Calculated properties

At the scalar-relativistic CCSD(T) level, the isolated neutral Se–Cd diatomic system (lowest-lying state found, central collision (b = 0), energy in the centre-of-mass frame) (remark: not checked against measurements) shows a r_min at 1 eV of 1.956 Å, a r_min at 3 eV of 1.834 Å, a r_min at 10 eV of 1.627 Å, a r_min at 30 eV of 1.393 Å, a r_min at 100 eV of 1.126 Å and a r_min at 300 eV of 0.899 Å.

According to vdW-DF2, GaMe2Cl adsorbed on bare Cu(111) (coverage 1.14 per nm², reacted: split into GaC2H6 (on Cu) and Cl (on Cu), 1 Ga-Cl bond opened) has a shortest Ga(adsorbate)-Cu(surface) bond length of 2.75 Å.

According to r2SCAN+rVV10, O-deficient, Sr-doped monoclinic Hf0.5Zr0.5O2 (P21/c), 6.25% of cation sites holding Sr and 3.12% of O sites empty for charge neutrality (zero pressure, one Hf15Zr15Sr2O62 SQS) has an average Bader charge of Sr of 1.60 e, an average Bader charge of Hf of 2.71 e, an average Bader charge of Zr of 2.67 e and an average Bader charge of O of -1.35 e.

According to r2SCAN-D4//PBE0-D3(BJ), the gas-phase reaction Rh(acac)(cod) + H2 → RhH(cod) + Hacac (acac: acetylacetonato, cod: 1,5-cyclooctadiene) (remark: not checked against measurements; the saddle lies below the separated products; oxidative addition wasn't searched) has a ΔH^‡ at 298 K for one step, referenced to isolated reactants of 106.9 kJ/mol.

At the r2SCAN level, an O atom (bonded to 1 Ga and 2 Zn; 3.07 Å from the defect) at interstitial H (charge -1; as a hydroxyl; nearest metals Ga at 2.3 Å, Zn at 2.4 Å, Zn at 2.5 Å, Zn at 2.6 Å and Zn at 2.6 Å) in amorphous In-Ga-Zn oxide (In:Ga:Zn = 1:3:6) (remark: such values missed their lab check; a learned potential made the glass; metals trap two of the electrons, and in HSE06 such forms are almost never as stable as charge +1; includes a lasting rearrangement of the glass) shows a ¹⁷O C_Q of 5.18 MHz and an EFG asymmetry parameter η of 0.46.

According to optB88-vdW//rev-vdW-DF2, the reaction CHCHCHCCH* → CHCHCCH* + CH* on Si-terminated IrSi(011) (axes b < a < c) (remark: the same calculation in rev-vdW-DF2 missed its lab check) has a forward activation barrier from the adsorbed reactant of 1.55 eV.

According to harmonic transition-state theory on optB88-vdW//rev-vdW-DF2, the reaction SiC* → C* + Si* on Ir(211) (remark: the same calculation in rev-vdW-DF2 missed its lab check on barriers) has a decadic logarithm of the forward rate coefficient in s⁻¹ at 200 °C of 9.9, a decadic logarithm of the forward rate coefficient in s⁻¹ at 300 °C of 10.5, a decadic logarithm of the forward rate coefficient in s⁻¹ at 400 °C of 10.9 and a log10 of the reverse rate constant in s⁻¹ at 300 °C, per site at unit coverages of 2.8.

According to CCSD(T)//ωB97X-D3(BJ), the gas-phase formation of RuOClF3 and HF from RuOF4 and HCl by protonolysis (remark: the same calculation in ωB97M-V missed its lab check on activation energies; part of the path wasn't followed, so the barrier may be higher; its basis overbinds saddles with such heavy atoms, so the barrier is probably too low) has a ΔH‡(298 K) relative to separated reactants on the singlet surface of 33.6 kJ/mol.

According to r2SCAN ΔSCF, Si on C's site next to interstitial O in 4H-SiC in P63mc (4H polytype, charge +2, on the C site with 4 Si at 1.88 to 1.90 Å, atom: Si with 1 O at 1.71 Å, 1 C at 2.03 Å and 3 Si at 2.11 to 2.35 Å, part of the defect) (remark: such values missed their lab check; the frozen core may make Si's shifts 10 to 20% too large) has a Si 2p XPS chemical shift vs. the mean of all silicon sites in the defect-free crystal of 0.63 eV, an initial-state Si 2p binding-energy shift with respect to the Si site average in the pristine crystal of 0.86 eV and a final-state contribution to the Si 2p core-level shift relative to the average over Si sites in the perfect crystal of -0.23 eV.

At the r2SCAN+rVV10 level, one Cl2 molecule in glassy SiO2 of low density (closest guest–host pair Cl···O at 2.93 Å, in one cell's bottleneck, bounded by a ring of 8 Si plus 8 O and centred 2.86 Å from the nearest atom of the glass without the guest) (remark: the glass is a bond-switching model) shows a jump length across the barrier of 2.5 Å, a max. net displacement of a matrix atom in the diffusion jump of 0.2 Å, a single-hop migration barrier from the shallower site (coarser settings) of 0.06 eV and an E_m of that single hop from its lower-energy site (coarser settings) of 0.33 eV.

At the HSE06 level, interstitial chlorine (Cl(i)) in 3R-indium monoselenide (chemical potentials referenced to the elemental phases) (remark: a lower state may be missing; not checked against measurements) shows an E_form (E_F at midgap) of -0.78 eV, a q minimizing the formation energy E_f(q) at E_F = E_g/2 above the VBM of 1 e, an energy of formation for net charge +1 with the electron chemical potential at the VBM of -1.36 eV and an energy of formation for net charge -1 with the electron chemical potential at the VBM of 0.82 eV.

According to LAK on r2SCAN geometries, an In atom (bonded to 6 O; 2.31 Å from the defect) at an O vacancy holding one H (charge +1; as H on metal; the missing O was bonded to 3 In and 1 Ga; nearest metals Ga at 1.8 Å, In at 2.3 Å, In at 2.4 Å, In at 2.8 Å and In at 3.7 Å) in amorphous oxide of In and Ga in the atomic ratio 3:1 (remark: such values missed their lab check, which had only other elements; a learned potential made the glass) has a ¹¹⁵In quadrupole coupling C_Q (eQV_zz/h) of -342 MHz.

According to rev-vdW-DF2, the transfer of one acetylacetonate ligand from adsorbed Ru(acac)3 to the Ru(10-15) surface to leave adsorbed Ru(acac)2 (acac: acetylacetonate) (remark: this method puts whole depositions too far uphill) has an energy change of the surface reaction, each species adsorbed on its own of -1.65 eV.

According to ωB97M-V//ωB97X-D3(BJ), the Cl-loss channel forming ZrH2Cl⁻ in DEA to gaseous ZrH2Cl2 (remark: not checked against measurements; a ground state's spin is unsure) has a 0 K thermochemical threshold energy of 4.13 eV.

At the transition-state theory on rev-vdW-DF2//r2SCAN+rVV10 level, the reaction [C5H14NSi]* + GaMe3 → Me* + [C5H14NSi]GaMe2* (GaMe3 = trimethylgallium) at a full inhibitor layer of (dimethylamino)trimethylsilane (bound by SiMe3(NMe2) → SiC5H14N* + ½ H2; 2.0 per nm²) on bare molybdenum(110) (1.54 nm² supercell, gas pressure 10 Pa) (remark: not checked against measurements; from a constrained structure, not a true saddle; with estimated vibrations) shows a base-10 logarithm of the unimolecular rate constant from the adsorbed state in s⁻¹ at 250 °C of 4.7.

According to ωB97M-V//ωB97X-D3(BJ), the gas-phase dissociative electron attachment e⁻ + AlH2(OtBu) → AlH(OtBu) + H⁻ (remark: not checked against measurements) has a 0 K thermochemical threshold energy of 2.89 eV.

At the ωB97M-V/SMD//B3LYP-D4 level, the aqueous cleavage of the Ge-Ge bond of GeH(OH)2-GeH3 (a cluster model of germanium) by F⁻ (3 further explicit waters, etchant at 1 mol/L, associative path) (remark: this method missed its lab check; the change with temperature is unreliable; ωB97M-V's barriers for Ge and SiGe are far above those from measured etch rates) shows an effective activation Gibbs energy at 80 °C (maximum rise above the lowest preceding minimum, reactants included) of 126.2 kJ/mol and a log₁₀(k_TST/s⁻¹) per bond (80 °C, [etchant] = 1 M) of -5.8.

At the HSE06 on r2SCAN+rVV10 geometries level, antipolar Pbca Hf0.5Zr0.5O2 with a cation-site Ge fraction of 6.25% and an uncompensated O-site vacancy fraction of 3.12% (zero pressure, one Hf15Zr15Ge2O62 SQS) (remark: not checked against measurements) shows an energy above the polar orthorhombic phase (Pca2_1) of -1.7 meV per formula unit.

At the RPBE + defect scattering theory level, Co on W's site in W in Im-3m (remark: spin-orbit coupling would change it) shows a dilute-limit defect resistivity per at.% of 5.53 μΩ cm per at.%.

According to r2SCAN, a Zn atom (bonded to 3 O; to 4 O without the defect; 2.50 Å from the defect) at an O vacancy (charge 0; the missing O was bonded to 1 Ga and 3 Zn; nearest metals Ga at 1.6 Å, Zn at 1.8 Å, Zn at 2.5 Å, Zn at 2.7 Å and Ga at 3.6 Å) in amorphous oxide of Ga and Zn in the atomic ratio 1:1 (remark: such values missed their lab check; a learned potential made the glass) has a ⁶⁷Zn C_Q of 46.3 MHz and an EFG asymmetry parameter η of 0.60.

According to ωB97M-V//r2SCAN+rVV10, ZnMe2 adsorbed on fluorinated α-Al2O3(0001), with 15.3 bridging F per nm² (undissociated, 0.73 molecules/nm²) (remark: not checked against measurements) has an energy of adsorption, negative when adsorption is favorable of -0.30 eV.

At the HSE06 on r2SCAN geometries level, bulk GaN (P63mc) in which magnesium occupies 6.25% of the gallium positions (impurity density 2.7×10²¹ cm⁻³) (periodically repeated neutral dopants, lattice constants fixed at the undoped r2SCAN values, no SOC) (remark: this method missed its lab check) shows a rigid-band c-axis hole optical mass of the dopant-free host at the same carrier concentration of 1.32 m_0 and a conductivity effective mass perpendicular to c for the undoped host with rigid bands at the same hole concentration of 1.37 m_0.

According to PBEsol, SrTiO3 perovskite ((110) film clamped to the lattice of SrIrO3, space group Cc, pseudocubic axes a ≤ b, single domain at 0 K and fixed strain) (remark: the same calculation in r2SCAN+rVV10 missed its lab check; a very soft mode makes the permittivity uncertain normal to the film; the cell is polar, so this may be a frozen ferroelectric's response; omits the quantum motion that keeps real SrTiO3 non-polar) has an average static permittivity ⟨ε_s⟩ of 229, a static dielectric constant ε_s normal to the film plane of 229, a total (electronic + ionic) dielectric constant along a of 292, a zero-frequency dielectric constant for E ∥ b of 293 and a static ε_r along c of 103.

At the r2SCAN with spin–orbit coupling + a Boltzmann size-effect model level, Heusler Pd2ScAl in No. 225 (orientation-averaged, single crystal, diffuse surface scattering (p = 0)) (remark: not checked against measurements; its bulk resistivity comes from a calculation that missed its lab check; the lattice has imaginary phonons at 295 K in one or more functionals) shows a square-wire resistivity at 295 K and 5 nm linewidth of 43.3 μΩ·cm, a square-wire resistivity at 295 K and 10 nm linewidth of 32.1 μΩ·cm, a square-wire resistivity at 295 K and 20 nm linewidth of 26.6 μΩ·cm and a square-wire resistivity at 295 K and 50 nm linewidth of 23.5 μΩ·cm.